First-principles data

[PBEsol+DMFT] Ti-Mo-Cu compound Ti4MoCu3 [P4/mmm], uniaxial [100] strain of -1.6%: largest lasting moment of a d shell in the paramagnet = 0.612 μB, largest instantaneous moment of a d shell = 1.752 μB, mass enhancement of the quasiparticles = 1.447
[PBEsol] NaScAg2Cl6 (sodium scandium silver chloride) [R3], at 1.5 GPa: volume = 22.2 Å³/atom
[LAK] Ti6In2N (titanium indium nitride) [P4/mmm]: density of states within about 0.2 eV of the Fermi level = 1.093 states/eV per atom
[HSEsol] Ag2FeSnS4 (silver iron tin sulfide) [Fmm2], biaxially strained by -2% in the (001) plane: largest spin moment on one atom = 3.401 μB
[PBEsol] Hg3PbTe4 (mercury lead telluride) [P-43m]: bulk modulus = 37 GPa
[LDA] CaPb2Te3 (calcium lead telluride) [Immm]: bulk modulus = 48 GPa
[LDA] W-Co-Ni-Al compound WCo2Ni2Al5 [R3m]: density of states within about 0.2 eV of the Fermi level = 0.660 states/eV per atom
[MGGAC] Ge2Bi2S5 [Cm]: hole mass (harmonic mean over directions) = 0.471 m_e
[PBEsol] In2Ga2GeO8 [C2/m], biaxially strained by -1% in the (001) plane: mean electron mass = 0.24 m_e
[MS-PBEl] Zr-Pt-Ag compound ZrPt6Ag [P4/mmm], biaxially strained by +2.4% in the (001) plane: density of states within about 0.2 eV of the Fermi level = 0.892 states/eV per atom, energy relative to the unstrained cell = 14.12 meV/atom, mean in-plane stress, positive in tension = 5.759 GPa
[r2SCAN] Mn-Pt-Ni-In compound MnPtNiIn [F-43m], at 4 GPa: density of states within about 0.2 eV of the Fermi level = 0.567 states/eV per atom, mean Fermi velocity = 5.693 10⁵ m/s, spin polarisation near the Fermi level = -40.21 %, largest spin moment on one atom = 3.949 μB
[r2SCAN] Ba2CoAuN (barium cobalt gold nitride) [P4/mmm], biaxially strained by +1% in the (001) plane: volume = 23.8 Å³/atom
[LDA] V3Co4Si (vanadium cobalt silicide) [Pmmm] (remark: doubtful: it includes the strain energy of another functional's geometry): energy of formation = -0.22 eV/atom
[SevenNet-l3i5 (machine-learned potential)] Cu-Pt compound Cu5Pt3 [P4/mmm]: volume = 13.4 Å³/atom
[PET-OMat-S (machine-learned potential)] LaScWO6 (lanthanum scandium tungsten oxide) [P312] (remark: without LO-TO splitting): top optical phonon = 761 cm-1
[PBEsol] wolframite InTaO4, uniaxial [100] strain of -1%: longest distance from In to its first shell of neighbours = 2.224 Å, mean transverse strain = 0.397 %